When HgPdP<sub>2</sub>O<sub>7</sub> in C2/c, monoclinic is calculated with r2SCAN shifted to the HSE06 gap, the direct absorption onset at α = 1 μm⁻¹ is 3.70 eV, the calculated E<sub>onset</sub> − E<sub>g</sub> is 0.28 eV, the direct absorption onset at α = 10 μm⁻¹ is 5.38 eV, the optical absorption coefficient for vertical transitions at a wavelength of 589 nm is 0.00 per μm and the η<sub>max</sub> of an ideal 0.5 μm thick solar cell (direct transitions only) is 0.6 %.
When post-aragonite SrCO<sub>3</sub> in Pmmn, orthorhombic is calculated with r2SCAN shifted to the HSE06 gap, the direct absorption onset at α = 1 μm⁻¹ is 7.18 eV, the calculated E<sub>onset</sub> − E<sub>g</sub> is 0.58 eV, the direct absorption onset at α = 10 μm⁻¹ is 7.75 eV, the optical absorption coefficient for vertical transitions at a wavelength of 589 nm is 0.00 per μm and the η<sub>max</sub> of an ideal 0.5 μm thick solar cell (direct transitions only) is 0.0 %.
We ran r2SCAN+U shifted to the HSE06 gap on Li4CrOsO6 in C2 and found that its direct absorption onset at α = 1 μm⁻¹ is 2.94 eV, its calculated E<sub>onset</sub> − E<sub>g</sub> is 0.09 eV, its direct absorption onset at α = 10 μm⁻¹ is 3.24 eV, its optical absorption coefficient for vertical transitions at a wavelength of 589 nm is 0.00 per μm and its η<sub>max</sub> of an ideal 0.5 μm thick solar cell (direct transitions only) is 5.1 %.
When C4H18Cl3GdN6O8 in C2/c is calculated with r2SCAN+rVV10 shifted to the HSE06 gap, the direct absorption onset at α = 1 μm⁻¹ is 6.23 eV, the calculated E<sub>onset</sub> − E<sub>g</sub> is 0.01 eV, the direct absorption onset at α = 10 μm⁻¹ is 6.75 eV, the optical absorption coefficient for vertical transitions at a wavelength of 589 nm is 0.00 per μm and the η<sub>max</sub> of an ideal 0.5 μm thick solar cell (direct transitions only) is 0.0 %.